Computed values

When TiN (Fm-3m) is measured, the density is 5.4 g/cm³ (cubic (fcc)) and the cohesive energy is 6.7 eV per atom (rock-salt). At the r²SCAN level, rock-salt titanium nitride shows a ρ_calc of 5.42 g/cm³, an E_coh per atom of 6.68 eV atom⁻¹ and a density of states at the Fermi level of 0.407 per eV per atom.
At the HSE level, Ca3IrC3N3 (P63/m) shows a calculated minimum direct energy gap of 1.78 eV.
At the r2SCAN+rVV10 level, Ta3Te2 (I4/mmm) shows a ρ_calc of 11.86 g/cm³, an E_hull (compound itself excluded from the hull) of 7 meV atom⁻¹, an E_coh per atom of 6.29 eV atom⁻¹ and a density of states at the Fermi level of 0.45 per eV per atom.
At the GGA-PBE level, La3Ti2N6 (I4/mmm) shows an incompressibility of 153 GPa.
In the lab, SrSiO3 (C2/c) shows a formation enthalpy of -1633.9 kJ/mol, or -3.3868 eV/atom (298 K). At the r²SCAN level, cubic perovskite strontium metasilicate shows an enthalpy of formation of -2.99 eV atom⁻¹.
At the r²SCAN level, FeKGeO4 (P63) shows a calculated electronic band gap of 2.67 eV.
According to r²SCAN, KNbWO6 (Imma) has a ρ_calc of 4.93 g/cm³, an E_hull (compound itself excluded from the hull) of 22 meV atom⁻¹ and an E_coh per atom of 6.17 eV atom⁻¹.
According to r2SCAN+rVV10, Y(OH)F2·H2O (Pnma) has an enthalpy of formation of -2.54 eV atom⁻¹.
Experimentally, HfO2 (monoclinic, P21/c) has a band gap of 6.0 eV (approximate). According to RPBE, cotunnite hafnium oxide (compare: structure) has an E_g (RPBE) of 3.57 eV.
According to GGA-PBE, Al2Be3C3 (P63/mmc) has a cell volume per atom of 8.9 Å3/atom.
At the r2SCAN+U level, Mn4ZnO5 (I-4) shows a magnetic moment of 0.00 μB/atom.
At the GGA-PBE level, tantalum monoboride (Pnma) shows a shear elastic modulus of 212 GPa and an E-modulus of 510 GPa.
At the r²SCAN level, Mn2CoF6 (P-31m) shows a calculated minimum direct energy gap of 1.85 eV.
According to r²SCAN, RuRh2Pt (I-4m2) has an enthalpy of formation of 0.01 eV atom⁻¹.
According to r²SCAN, Ga3Nb2Hf3B (P63/mcm) has a ρ_calc of 10.41 g/cm³, an E_coh per atom of 5.80 eV atom⁻¹ and a density of states at the Fermi level of 0.717 per eV per atom.
At the r2SCAN+U level, Ac2NiO4 (I4/mmm) shows a cell volume per atom of 14.6 Å3/atom.
At the r2SCAN+U level, Na2Fe5F12 (P-1) shows a ρ_calc of 3.49 g/cm³ and an E_hull (compound itself excluded from the hull) of 57 meV atom⁻¹.
According to r2SCAN+rVV10, phosphorus oxynitride (P1) has a magnetic moment of 0.00 μB/atom.
At the a fit to the RPA's screening (on r2SCAN's bands) level, In2SiSe4 (I222) shows a screening wave vector of 1.15 Å⁻¹.
According to HSE, Mn3SrBaAs4 (Amm2) has a calculated minimum direct energy gap of 0.43 eV.
At the r²SCAN level, CoK2O3 (C2/m) shows a maximum local magnetic moment of 2.75 μB, a volume magnetization μ_0M of 0.00 T and an energy of the lowest non-ferromagnetic order relative to the ferromagnetic state of -396.1 meV per magnetic atom.
At the r²SCAN level, Fe3Cu4LaO12 (Im-3) shows a maximum local magnetic moment of 2.92 μB, a volume magnetization μ_0M of 0.42 T, a spin polarization ratio at the Fermi energy (absolute value) of 58 % and an energy of the lowest non-ferromagnetic order relative to the ferromagnetic state of 25 meV per magnetic atom.
According to r²SCAN, HfAuLiTe3 (P21/m) has a ρ_calc of 7.55 g/cm³ and an E_coh per atom of 3.75 eV atom⁻¹.
According to r2SCAN+rVV10, TaHfTe4 (P2/m) has a magnetic moment of 0.00 μB/atom.
According to r²SCAN, ordered Sr0.5Ca0.5NbO3 (Pmn21) has a calculated electronic band gap of 0.00 eV.
According to r²SCAN, MnBa2IF5 (C2/m) has a magnetic moment of 0.00 μB/atom.
According to HSE06+D3, Hf2BCl2 (P-3m1) has an enthalpy of formation of -1.55 eV atom⁻¹.
According to r²SCAN, AuCu3-type In3Th has an enthalpy of formation of -0.45 eV atom⁻¹.
According to r2SCAN+rVV10, potassium phosphide (P63/mmc) (gap: G0W0, wavelength: 589, thickness: 500) has a calculated Kane energy E_P of the lowest direct interband transition of 1.33 eV.
At the r²SCAN level, Bi4ZnLa2 (P-4m2) shows a ρ_calc of 9.03 g/cm³, an E_hull (compound itself excluded from the hull) of -6 meV atom⁻¹, an E_coh per atom of 3.40 eV atom⁻¹ and a density of states at the Fermi level of 0.31 per eV per atom.
At the r2SCAN+rVV10 level, Ca3La2Sn3 (P63/mcm) shows a cell volume per atom of 33.8 Å3/atom.
At the r²SCAN level, lithium orthoniobate (P-3m1) shows a magnetic moment of 0.00 μB/atom.